Computed values

With DFT (PBEsol), we obtain for a Mn-for-Rh substitution (Mn_Rh) in Al₃RhRu₂ (P4/mmm) (sublattice concentration 1/4) an energy of substitution of 1.83 eV. Calculations on an Al-for-Zn substitution (Al_Zn) (site 3 of 3) in Zn₃Cd₂Mg₃O₈ (Pm) (sublattice concentration 1/6) with DFT (PBEsol) yield an energy of substitution of -3.36 eV. Calculations on a P-for-Te substitution (P_Te) (site 1 of 2) in ZrAg₂RbCsTe₄ (P2) (sublattice concentration 1/16) with DFT (LDA) (remark: doubtful: it includes the strain energy of another functional's geometry) yield an energy of substitution of 1.62 eV. With DFT (r2SCAN), we obtain for Mg substituting for In (site 3 of 3) in Ba2Ag3In4Ga (C222) (1 in 12) an energy of substitution of 0.57 eV. With DFT (r2SCAN), we obtain for a Sb-for-Hg substitution (Sb_Hg) (site 1 of 4) in Zn₃Hg₄CdTe₈ (Cm) (sublattice concentration 1/12) (remark: doubtful) an energy of substitution of 1.59 eV. Calculations on Zn substituting for B (next to 4 N) in B5N3P2 (Imm2) (1 in 35) with DFT (PBEsol) yield an energy of substitution of 1.06 eV. With DFT (PBEsol), we obtain for Ag substituting for Mn in MnFePd3Ni3 (P4mm) (1 in 4) an energy of substitution of 0.77 eV. With hybrid DFT (HSE06), we obtain for an Ag-for-Sn substitution (Ag_Sn) in SnPb₅S₅Se (P3m1) (sublattice concentration 1/4) (remark: doubtful: it includes the strain energy of another functional's geometry) an energy of substitution of 0.88 eV. Calculations on an Al-for-In substitution (Al_In) (site 1 of 2) in SnIn₂S₅ (P1) (sublattice concentration 1/8) with r2SCAN+D3(BJ) yield an energy of substitution of -1.23 eV. Calculations on a S-for-As substitution (S_As) (site 4 of 7) in Al₃Ga₄As₇ (Imm2) (sublattice concentration 1/14) with MACE-MPA-0 (machine-learned potential) yield an energy of substitution of -0.11 eV. Calculations on a Cd-for-Ga substitution (Cd_Ga) in GaPt₅P (P4/mmm) (sublattice concentration 1/4) with hybrid DFT (HSE06) yield an energy of substitution of 0.75 eV. With PET-MAD-S 1.6 (machine-learned potential), we obtain for a Te-for-Sb substitution (Te_Sb) (site 5 of 5) in In₇P₂Sb₅ (P1) (sublattice concentration 1/10) an energy of substitution of -0.40 eV. Calculations on a Fe-for-Pd substitution (Fe_Pd) (site 2 of 4) in Pd₉Y₂Te (P4/mmm) (sublattice concentration 1/36) with DFT (PBEsol) yield an energy of substitution of 1.77 eV. With DFT (r2SCAN), we obtain for Mo substituting for P (site 2 of 2) in CaP2N4 (Cc) (1 in 8) an energy of substitution of 2.41 eV. With HSE06+D3(BJ), we obtain for an I-for-Se substitution (I_Se) (site 1 of 2) in ordered HfS₁.₂Se₀.₈ (C2/m) (sublattice concentration 1/12) (remark: doubtful: it includes the strain energy of another functional's geometry) an energy of substitution of 0.53 eV. With mBEEF, we obtain for a Cu-for-Si substitution (Cu_Si) in ringwoodite (magnesium orthosilicate) (sublattice concentration 1/8) (remark: doubtful: it includes the strain energy of another functional's geometry) an energy of substitution of 9.90 eV. Calculations on Sb substituting for Pt in a sheet of HfSnPtS6 (1 in 4) with DFT (LDA) (remark: doubtful: it includes the strain energy of another functional's geometry) yield an energy of substitution of 0.82 eV. With DFT (r2SCAN), we obtain for Si substituting for C (site 3 of 3) in Hf4Ti4C5 (R3m) (1 in 10) an energy of substitution of 2.14 eV. Calculations on a Li substitutional (Li_Fe) in bcc iron (Im3̄m) (sublattice concentration 1/32) with r2SCAN+rVV10 yield an energy of substitution of 1.10 eV. With r2SCAN+D3(BJ)-ATM, we obtain for a Zn-for-In substitution (Zn_In) (site 3 of 3) in Ga₅In₃P₂As₆ (P1) (sublattice concentration 1/6) an energy of substitution of 0.43 eV. Calculations on Sb substituting for As in Ca3AsClBr2 (P4/mmm) (1 in 4) with DFT (LDA) yield an energy of substitution of 0.79 eV. Calculations on Ga substituting for Ge (site 4 of 5) in SnGe5SeTe5 (P1) (1 in 10) with DFT (PBEsol) yield an energy of substitution of -0.18 eV. With r2SCAN+SOC, we obtain for a Sn-for-In substitution (Sn_In) in CsCl-type InRh (sublattice concentration 1/16) an energy of substitution of 0.38 eV. Calculations on Ge substituting for In in Au2Zn2In (I4/mmm) (1 in 5) with r2SCAN+SOC (remark: doubtful: it includes the strain energy of another functional's geometry) yield an energy of substitution of 0.86 eV.